Simulation summary

compound; space group; case; method; ⁷³Ge quadrupolar coupling constant [MHz]; N↑ − N↓ in the atom's Voronoi cell [electrons]
rutile GeO2; P42/mnm; Sc on the Ge site (Sc_Ge), charge 0, spin 1/2, about Cs symmetry, nucleus: Ge with 6 O at 1.81 to 1.95 Å, 1.95 Å from the atom with the most spin; DD-PBE0 on HSE06 geometries; 25.4; -0.008